DFT results

the monoclinic MgGa(HPO4)(PO4)·2H2O (10-1) surface (P2_1) was studied in r²SCAN+rVV10, where its surface energy γ equals 0.95 J/m2.
The (010) surface of Sr2F5 (Ibam) was studied in r²SCAN, where its surface energy γ equals 0.43 J/m2.
Within r²SCAN, the orthorhombic PuNiC2 (111) surface (Amm2) is found to have a surface energy γ of 1.33 J/m2.
the cubic Cs2LiSbCl6 (331) surface (Fm-3m) was studied in r²SCAN+rVV10, where its surface energy γ equals 0.29 J/m2.
the monoclinic Cu2SiTe3 (13-3) surface (Cc) was studied in r²SCAN+rVV10 (remark: may be polar), where its surface energy γ equals 0.50 J/m2.
the orthorhombic TaNi3 (201) surface (Pmmn) (ISPIN = 1) was studied in r²SCAN, where its surface energy γ equals 2.69 J/m2.
Within r²SCAN+rVV10, the (321) surface of Tl2CdSnTe4 (I-42m) is found to have a surface energy γ of 0.39 J/m2.
Within r²SCAN, the cubic W7Mo24Fe (110) surface (Fm-3m) is found to have a surface energy γ of 3.09 J/m2.